{"formula": "Ba2SrBi2", "sg": "Cmc21", "case": "hole carriers", "xc": "HSE06 + SOC", "Seebeck coefficient at 300 K (doping 1e+18 per cm³) [μV/K]": 443, "Seebeck coefficient at 300 K (doping 1e+19 per cm³) [μV/K]": 254, "Seebeck coefficient at 300 K (doping 1e+20 per cm³) [μV/K]": 95, "Seebeck coefficient at 300 K (doping 1e+21 per cm³) [μV/K]": 29}
{"formula": "K2NaGaAs2", "sg": "Ibam", "case": "holes", "xc": "r2SCAN + SOC", "Seebeck coefficient at 300 K (doping 1e+18 per cm³) [μV/K]": 600, "Seebeck coefficient at 300 K (doping 1e+19 per cm³) [μV/K]": 403, "Seebeck coefficient at 300 K (doping 1e+20 per cm³) [μV/K]": 218, "Seebeck coefficient at 300 K (doping 1e+21 per cm³) [μV/K]": 81}
{"formula": "Ag5PTe2S4", "sg": "Amm2", "case": "hole carriers", "xc": "r2SCAN + SOC", "remark": "The undoped crystal's own electrons and holes change the coefficient by 10 μV/K or more up to 10²⁰ per cm³ at 300 K, up to 10²¹ at 600 K and up to 10²¹ at 900 K, and the second set's often at heavier doping and lower temperature too. Those values, of which some even have their sign reversed, hang on the overlap, and on giving electrons and holes the same relaxation time. r2SCAN can close a real gap. HSE06 gives these bands a gap of 0.16 eV", "Seebeck coefficient at 300 K (doping 1e+18 per cm³) [μV/K]": -133, "Seebeck coefficient at 300 K (doping 1e+19 per cm³) [μV/K]": -129, "Seebeck coefficient at 300 K (doping 1e+20 per cm³) [μV/K]": 27, "Seebeck coefficient at 300 K (doping 1e+21 per cm³) [μV/K]": 85}
{"formula": "molybdenum(IV) sulfide", "sg": "P63/mmc", "case": "negative charge carriers (e⁻)", "xc": "HSE06 + SOC", "Seebeck coefficient at 300 K (doping 1e+18 per cm³) [μV/K]": -583, "Seebeck coefficient at 300 K (doping 1e+19 per cm³) [μV/K]": -384, "Seebeck coefficient at 300 K (doping 1e+20 per cm³) [μV/K]": -189, "Seebeck coefficient at 300 K (doping 1e+21 per cm³) [μV/K]": -59}